Simulation summary

formula, space group, method, result
In3I2Cl, "I4/mmm, No. 139", hybrid DFT (HSE06), theoretical VBM–CBM gap 1.37 eV
Ac2MnO2Se2, "P-4m2, No. 115", r2SCAN shifted to the HSE06 gap, absorption threshold for vertical transitions at α = 1 μm⁻¹ 3.22 eV; theoretical absorption onset relative to the band gap 0.04 eV; absorption threshold for vertical transitions at α = 10 μm⁻¹ 3.61 eV; α at 589 nm (direct transitions only) 0.00 per μm; ideal solar cell efficiency for a 0.5 μm thick absorber with direct absorption only 2.6 %
Ba2IrPtIn4, Amm2, DFT (r2SCAN), shortest Ir–In bond length 2.79 angstrom; shortest Pt–In bond length 2.82 angstrom; shortest Ba–Ir bond length 3.14 angstrom; shortest Ba–Pt bond length 3.19 angstrom
Sr2Cu, "C2/m, No. 12", r2SCAN+rVV10, C46 -0.5 GPa
Ba2SrAg3, "P4/mmm, No. 123", DFT (r2SCAN), C11 44.8 GPa; C12 17.3 GPa; C13 19.0 GPa; C33 44.5 GPa; C44 12.3 GPa; C66 12.7 GPa
CsZnI3, "Cmc21, No. 36", r2SCAN+rVV10 shifted to the HSE06 gap, RI (long-wavelength limit) 1.95; ε_inf 3.81; index of refraction n for 589 nm light 2.01; static electronic birefringence 0.065; birefringence value (Δn) at λ = 589 nm 0.077; Abbe value 21
LuSi, "Cmcm, No. 63", DFT (r2SCAN), bulk modulus B 102 GPa
Ba3In2Si2, "Immm, No. 71", DFT (r2SCAN), resistivity–mean free path product along the worst axis 395 ×10⁻¹⁶ Ω m²
Cs2ThBrCl5, "I4mm, No. 107", r2SCAN with spin–orbit coupling, spin-orbit-induced spin splitting in the valence band 0.00 meV; SOC-induced conduction-band spin splitting 1 meV
Pt3AgB, "R-3m, No. 166", DFT (r2SCAN), hyperbolic spectral bandwidth Δ(ħω) 0.00 eV; absorptive part ε2 of the interband dielectric function averaged from 800 to 2500 nm 39
Y5CuTe4, I4/m, hybrid DFT (HSE06), theoretical E_gap with SO coupling 0.00 eV
Sr2InHfO6, "P21/c, No. 14", DFT (r2SCAN), mean net atomic charge of Sr from Bader analysis 1.63 e; mean net atomic charge of In from Bader analysis 1.98 e; mean net atomic charge of Hf from Bader analysis 2.65 e; mean net atomic charge of O from Bader analysis -1.31 e